{"formula": "HgCoS2", "sg": "R-3m", "xc": "PBEsol", "energy of formation [eV/atom]": -0.34}